Simulation summary

* sodium tungstate (space group C2/c), gap: HSE06, wavelength: 278, thickness: 500: r²SCAN+rVV10 with independent particles and HSE06's gap, at 278 nm refractive index at 278 nm, if that lies below the direct gap 2.18, birefringence at 278 nm, if that lies below the direct gap 0.153